Crystal & Symmetry & System & Method & Result & measured \\
\hline
Rh2O3(II)-type Fe$_{2}$O$_{3}$ & - & - & HSE06 & calculated energy gap 2.2 eV & Fe2O3 (α): band gap = 2.2 eV (300 K, indirect) \\
SrAuO2 & C2/m & -1.5% uniaxial strain along [010] & WC & calculated smallest valence-to-conduction band gap at the same k-point 1.768 eV & - \\